First-principles data

[r2SCAN meta-GGA] TaWO4(110) surface [I41md]: surface energy = 1.47 J m-2